When the rhombohedral Li2BiNbO6(11-20) surface (space group R-3, no. 148) (5.3 Å thin film) is calculated with BLYP, the ionisation energy is 6.48 eV.
When a phosphorus-for-nitrogen substitution in rock-salt zirconium mononitride (space group Fm-3m, no. 225) (1/16 substitution) is calculated with r2SCAN, the substitution energy is 3.18 eV.
We ran r2SCAN+rVV10 on the neutral aluminum vacancy (site 1 of 3) in hexagonal WAl5 (space group P6_322, no. 182) (48-atom supercell, W-rich conditions) (remark: doubtful: it includes the strain energy of another functional's geometry) and found that its energy of formation is 1.74 eV.
When the (100) surface of orthorhombic Cu2GeSe3 (space group Imm2) (6.0 Å film) is calculated with SevenNet-l3i5 (machine-learned potential), the γ_surf is 0.26 J m-2.
We ran SevenNet-0 (machine-learned potential) on Ga5As4Sb (space group R3m) and found that its GH is 21.47 GPa, its E_VRH is 56.55 GPa, its elastic modulus C11 is 84.42 GPa, its elastic modulus C12 is 37.12 GPa, its elastic modulus C13 is 33.30 GPa and its elastic modulus C33 is 87.97 GPa.
When the monoclinic Pd2Ni3(100) surface (space group C2/m, no. 12) (7.4 Å thin film) is calculated with PBE, the γ_surf is 1.83 J m-2.
We ran PBEsol on the orthorhombic ordered Zr0.25Hf0.75O2(100) surface (space group Cmmm, no. 65) (6.8 Å thin film) and found that its ionisation energy is 7.47 eV.
We ran r2SCAN on the monoclinic NbW2Mo3(100) surface (space group C2/m, no. 12) (19.0 Å thin film) and found that its work function φ is 4.08 eV.